- NiTa₈(110) in I4/mmm, 20.2-Å-thick slab: HSE06 WF 4.95 eV
- CaGa₂Pt₂Sc(112̄0) in P3̄m1, 8.7-Å-thick slab: r2SCAN+SOC WF 3.86 eV
- CoPTi(001) in Pnma, 13.5-Å-thick slab: LDA WF 3.81 eV
- RuFeIr3, (001) film, about 10 Å thick (on the ordered crystal's own axes), with Pd for the outermost Ir: vdW-DF-C09 WF 5.05 eV